compound; symmetry; functional; result
Cr6NiIr5; Immm, No. 71; r²SCAN; "field gradient Vzz (Ni) -0.94 ×10²¹ V/m²; field gradient's asymmetry (Ni) 0.91; quadrupole coupling size (Ni) 3.67 MHz; highest NQR line (Ni) 2.07 MHz"
CaAlSiO4(OH); P212121; r²SCAN; "field gradient Vzz (Si) -2.06 ×10²¹ V/m²; field gradient's asymmetry (Si) 0.99"
Tl2HfSb2O6; C2/m, No. 12; r2SCAN+rVV10; "field gradient Vzz (Sb) -27.7 ×10²¹ V/m²; field gradient's asymmetry (Sb) 0.18; quadrupole coupling size (Sb) 364 MHz; highest NQR line (Sb) 108 MHz"
Ba5RhAu2; C2/c, No. 15; r²SCAN; "field gradient Vzz (Rh) 2.58 ×10²¹ V/m²; field gradient's asymmetry (Rh) 0.71"
C15H15NO2; P-1, No. 2; r2SCAN+rVV10; "field gradient Vzz (N) 3.45 ×10²¹ V/m²; field gradient's asymmetry (N) 0.70; quadrupole coupling size (N) 1.70 MHz; highest NQR line (N) 1.58 MHz"
C10H6Cd2Cl4CuN4O4; C2/c, No. 15; r2SCAN+rVV10; "field gradient Vzz (Cu) -11.5 ×10²¹ V/m²; field gradient's asymmetry (Cu) 0.24; quadrupole coupling size (Cu) 61.0 MHz; highest NQR line (Cu) 30.8 MHz; field gradient Vzz (Cd) 2.73 ×10²¹ V/m²; field gradient's asymmetry (Cd) 0.61"
K2Li2PuSe4; C2/m, No. 12; r2SCAN+rVV10; "field gradient Vzz (K) -0.60 ×10²¹ V/m²; field gradient's asymmetry (K) 0.03; quadrupole coupling size (K) 0.873 MHz; highest NQR line (K) 0.436 MHz; field gradient Vzz (Li) -0.043 ×10²¹ V/m²; field gradient's asymmetry (Li) 0.57"
CuNi3O4; Cmmm, No. 65; r2SCAN+U; "field gradient Vzz (Cu) -17.1 ×10²¹ V/m²; field gradient's asymmetry (Cu) 0.07; quadrupole coupling size (Cu) 90.9 MHz; highest NQR line (Cu) 45.5 MHz"